Computed values

magnesium zinc cadmium telluride (Mg<sub>3</sub>ZnCd<sub>2</sub>Te<sub>6</sub>) (Cm), (010) surface plane, 13.6 Å thick film by GGA-PBEsol → surface energy 0.32 J m⁻²